Simulation summary

| Compound | Case | Theory | Remark | Length of the new Al-O bond in the product [angstrom] |
|---|---|---|---|---|
| OH-terminated amorphous SiO$_2$ (4.1 OH nm⁻²) | reaction O-H* + AlHMe2 → O-AlHMe* + CH4 (AlHMe2 = hydridodimethylaluminium), 1.45 nm² supercell | r²SCAN+rVV10 | one patch of a glass that a learned potential made; the slab has a lower form | 1.74 |